Computed values

With r2SCAN, we obtain for an O atom (bonded to 2 In and 1 Ga; 2.22 Å from the defect) at interstitial H (charge -1; as a hydroxyl; nearest metals In at 2.4 Å, In at 2.5 Å, In at 2.6 Å, Ga at 2.8 Å and In at 3.1 Å) in amorphous oxide of In and Ga in the atomic ratio 2:1 (remark: not checked against measurements; a learned potential made the glass; the structure isn't a minimum in HSE06; it may ionize in a larger cell; metals trap two of the electrons, and in HSE06 such forms are almost never as stable as charge +1; without the cell's charged background, about 0.2 eV higher per unit of positive charge; with the core hole its sign may differ) an initial-state contribution to the O 1s binding energy shift from the average over O atoms in the defect-free film of -0.51 eV and an O 1s binding energy shift without final-state effects, relative to the same atom in the absence of the defect of -0.15 eV. With r2SCAN, we obtain for an O atom (bonded to 1 In, 2 Ga and 1 Zn; 3.33 Å from the defect) at an O vacancy holding one H (charge -1; as H on metal; the missing O was bonded to 3 In and 1 Ga; nearest metals In at 1.6 Å, In at 1.8 Å, In at 2.2 Å, Zn at 3.5 Å and Ga at 3.6 Å) in non-crystalline InGaZnO4 (remark: not checked against measurements; a learned potential made the glass; metals trap two of the electrons, and in HSE06 such forms are almost never as stable as charge +1; without the cell's charged background, about 0.2 eV higher per unit of positive charge; with the core hole its sign may differ) an initial-state contribution to the O 1s binding energy shift from the average over O atoms in the defect-free film of 0.36 eV and an O 1s binding energy shift without final-state effects, relative to the same atom in the absence of the defect of 0.03 eV. Calculations on an O atom (bonded to 1 Ga and 2 Zn; to 1 In, 1 Ga and 2 Zn without the defect; 3.55 Å from the defect) at interstitial H (charge -1; as a hydroxyl; nearest metals Zn at 2.4 Å, Ga at 2.6 Å, Ga at 2.7 Å, Zn at 3.0 Å and Ga at 3.0 Å) in amorphous indium gallium zinc oxide with an atomic ratio of In:Ga:Zn = 1:1:2 with r2SCAN (remark: not checked against measurements; a learned potential made the glass; metals trap two of the electrons, and in HSE06 such forms are almost never as stable as charge +1; without the cell's charged background, about 0.2 eV higher per unit of positive charge; with the core hole its sign may differ) yield an initial-state contribution to the O 1s binding energy shift from the average over O atoms in the defect-free film of -0.28 eV and an O 1s binding energy shift without final-state effects, relative to the same atom in the absence of the defect of -0.16 eV. With r2SCAN, we obtain for an O atom (neighbours Ga at 1.81 Å (which has 4 O), In at 2.06 Å (5 O), In at 2.37 Å (6 O); 2.35 Å from the defect) at interstitial H (charge -1; as H on metal; nearest metals In at 1.8 Å, In at 2.0 Å, Ga at 2.8 Å, In at 3.0 Å and Ga at 3.1 Å) in amorphous oxide of In and Ga in the atomic ratio 3:1 (remark: not checked against measurements; a learned potential made the glass; usually not the lowest form at this charge; without the cell's charged background, about 0.2 eV higher per unit of positive charge; with the core hole its sign may differ) an initial-state contribution to the O 1s binding energy shift from the average over O atoms in the defect-free film of -0.59 eV and an O 1s binding energy shift without final-state effects, relative to the same atom in the absence of the defect of -0.40 eV.